InGaZnO4 (space group P2/m), Sn on In's site next to a vacancy of O, with its cations ordered, on the In site with 6 O neighbours at a mean 2.19 Å and the O site with 3 In + 1 Zn neighbours at a mean 2.12 Å, net spin 1 μB at charge +2 and 0 μB at charge +1
functional: DFT-r2SCAN
remark: one charge is never the lowest (negative U); the pair isn't bound at some charges
mass-weighted displacement ΔQ between charge states +2 and +1: 4.99 amu^½ Å
maximum atomic displacement between charge states +2 and +1: 0.46 Å

baddeleyite-type HfO₂, Hg dopant on a Hf site (HgHf), spin-polarized, total moment 1 μB at charge state -3 and 0 μB at charge state -4, not the lowest-energy structure but a metastable one at charge state -4
functional: DD-r²SCAN
remark: one charge is never the lowest (negative U)
mass-weighted displacement ΔQ between charge states -3 and -4: 15.96 amu^½ Å
maximum atomic displacement between charge states -3 and -4: 1.11 Å

beta-Si3N4 (space group P63/m), C on Si's site next to interstitial H, net spin 1 μB at charge -2 and 0 μB at charge -3, in a metastable form at charge -2
functional: DD-r²SCAN
remark: one charge is never the lowest (negative U)
mass-weighted displacement ΔQ between charge states -2 and -3: 4.39 amu^½ Å
maximum atomic displacement between charge states -2 and -3: 0.50 Å

wurtzite GaN (space group P6₃mc), interstitial N (Nᵢ), spin magnetic moments of 2 and 1 μB in charge states +1 and 0, respectively
functional: DD-r²SCAN
mass-weighted displacement ΔQ between charge states +1 and 0: 2.47 amu^½ Å
maximum atomic displacement between charge states +1 and 0: 0.32 Å

α-quartz SiO2 (space group P3221), Mg on Si's site, net spin 0 μB at charge 0 and 1 μB at charge -1
functional: DFT-r2SCAN
remark: it has rearranged away from the named sites; the spin is unsure
mass-weighted displacement ΔQ between charge states 0 and -1: 13.54 amu^½ Å
maximum atomic displacement between charge states 0 and -1: 1.49 Å

baddeleyite (ZrO₂), Te dopant on an O site (TeO), 3-coordinate O site, mean O–Zr bond length 2.09 Å, spin-only moments 0 μB (charge 0) and 1 μB (charge -1)
functional: DFT-HSE06
mass-weighted displacement ΔQ between charge states 0 and -1: 1.90 amu^½ Å
maximum atomic displacement between charge states 0 and -1: 0.17 Å

diamond cubic Si, Sn-H pair (Sn(Si)–Hᵢ), spin-polarized, total moment 0 μB at charge state +1 and 1 μB at charge state 0, not the lowest-energy structure but a metastable one at charge state 0
functional: DFT-HSE06
remark: one charge is never the lowest (negative U)
mass-weighted displacement ΔQ between charge states +1 and 0: 2.39 amu^½ Å
maximum atomic displacement between charge states +1 and 0: 0.44 Å

4H-SiC, Ta dopant on a Si site (TaSi), Si_k site, net magnetic moment 0 μB when the charge is +1 and 1 μB when it is 0
functional: DFT-HSE06
mass-weighted displacement ΔQ between charge states +1 and 0: 1.65 amu^½ Å
maximum atomic displacement between charge states +1 and 0: 0.11 Å